Calculated properties

formula  symmetry  system  functional  remark  result
Sn4SSeTe2  #6  +1.6% biaxial strain in the (001) plane, other dimensions held  r²SCAN  -  average nearest-neighbour interatomic distance 2.777 Å; d_min(Te–first shell) 2.967 Å; maximum distance from Te to its first-shell neighbors 3.574 Å
Fe3Co2Ni  #123  +5.4% shear strain between [100] and [001]  WC  -  magnetic moment per atom 2.07 μB per atom
rock-salt aluminium nitride  -  at 6 GPa  r²SCAN  -  electron band mass 0.40 m_0
LaAl2C  #180  -  MACE-MPA-0 (machine-learned potential)  without LO-TO splitting  maximum zone-center phonon frequency (no LO-TO splitting) 493 cm^-1